Computed values

[revPBE+D3] ZrSiS (P4/nmm): elastic constant C33 = 248 GPa, elastic constant C44 = 96.0 GPa, elastic constant C66 = 152 GPa